First-principles data

- Mo (110), bare, MoO2Cl2 adsorbed on a full inhibitor layer of trimethoxy(phenyl)silane (bound by SiPh(OMe)3 → SiC9H13O3* + ½ H2; 1.3 per nm²), less one molecule per cell,, slab cell with a surface area of 1.54 nm²: r2SCAN+rVV10 shortest distance from the molecule's O to the surface's Mo 2.09 Å, shortest distance from the molecule's Mo to the surface's Mo 2.46 Å, height of the precursor's Mo above the undisturbed layer's top heavy atom -3.4 Å, net Bader charge of the adsorbed molecule -2.59 e